First-principles data

crystal  space group  theory  result
CaCu4P2(20-1) surface  P2_1/c  r²SCAN  work function 4.2 eV
LuO4Y  Cm  Boltzmann equation in r2SCAN  share of the lattice thermal conductivity that is tunnelling between modes at 300 K by the Boltzmann equation in r2SCAN 1.01 %; ratio of the best direction's lattice thermal conductivity to the worst's at 300 K by the Boltzmann equation in r2SCAN 1.43; lattice thermal conductivity in r2SCAN at 300 K in the worst direction 12.52 W/(m K); mean width of the phonons, as a share of their frequency, at 300 K by the Boltzmann equation in r2SCAN 1.21 %; mean lattice thermal conductivity at 300 K by the Boltzmann equation in r2SCAN 15.72 W/(m K)
AsCuGa2Se2  I-4m2  r²SCAN  electronic permittivity by r2SCAN 11.67
Pr2S5Th  Pnma  r²SCAN  bulk modulus 75 GPa